According to r2SCAN, IrBa2Si3 in #191 has a formation energy of -0.6 eV per atom. At the PBEsol level, CoTaTi in #107 (remark: the magnetic order is undecided) shows a largest atomic moment of 0.39 μB, a magnetisation of 0.00 T, a size of the spin polarisation at Fermi level of 0.00 % and a lead of parallel spins over the best other order of -1 meV per magnetic atom. According to HSEsol, InMg8Te6Se3 in #1 has a volume of 31 Å³ per atom. At the HSE06, as a correction to r²SCAN+rVV10 level, the (100) surface of Hg3ZnF4 in P21/c shows an ionisation energy by HSE06 of 6.67 eV and an electron affinity by HSE06 of 5.04 eV. According to r²SCAN+U, Co2Ge3TaO12 in Cmm2 has a shear modulus of 127 GPa and a Young's modulus of 322 GPa. At the r2SCAN level, Hg3MgCa2O6 in #193 shows a bulk modulus of 85 GPa. At the HSE06 level, Cd3TeSe2 in #44 shows a calculated band gap of 1.3 eV. At the r2SCAN level, the (31-1) facet of Al2Ca4Si2O11 in #5 shows a surface energy of 1.3 J/m².